| formula | space group | method | Drude plasma energy ħΩ_p [eV] | RMS Fermi velocity [×10⁵ m/s] | ρ_0 × λ [×10⁻¹⁶ Ω m²] | lowest free-carrier plasma energy [eV] | Drude plasma energy (maximum over directions) [eV] | ρλ product along the best axis [×10⁻¹⁶ Ω m²] |
|---|---|---|---|---|---|---|---|---|
| Nb3PdAg | I4mm | DFT-r2SCAN | 4.20 | 4.62 | 13.8 | 3.32 | 4.57 | 11.2 |
| Ca6GaSb2 | P-62m | r2SCAN+rVV10 | 1.23 | 2.68 | 101 | 1.06 | 1.50 | 70.2 |
| Ir4Nb5Rh | P4/mmm | DFT-r2SCAN | 7.14 | 6.35 | 6.45 | 6.37 | 7.49 | 5.73 |
| Y3Pt2Ge4 | C2/m | DFT-r2SCAN | 3.07 | 4.42 | 25.5 | 2.62 | 3.65 | 19.7 |
| AlCu4Y | Cmmm | DFT-r2SCAN | 6.00 | 6.69 | 9.63 | 5.34 | 6.45 | 8.46 |
| SrMnFeAs2 | I-4m2 | DFT-r2SCAN | 0.33 | 1.34 | 678 | 0.28 | 0.34 | 628 |
| In5Bi2 | C2/m | r2SCAN+rVV10 | 4.91 | 7.65 | 16.7 | 4.59 | 5.46 | 14.4 |
| Sr3Zn2Sn4 | C2/m | DFT-r2SCAN | 2.10 | 4.50 | 56.1 | 1.23 | 2.47 | 41.7 |
| GaLa3Si | P2_1/m | DFT-r2SCAN | 1.58 | 2.38 | 51.4 | 1.23 | 1.92 | 37.2 |
| As5La6S | C2/m | r2SCAN+rVV10 | 2.82 | 6.50 | 40.5 | 2.73 | 2.93 | 37.0 |
| AuIn4 | Ccce | DFT-r2SCAN | 6.32 | 10.0 | 13.2 | 5.73 | 6.78 | 12.1 |
| Ga7NiSr2 | P-4m2 | DFT-r2SCAN | 4.82 | 7.28 | 16.3 | 3.29 | 5.42 | 13.1 |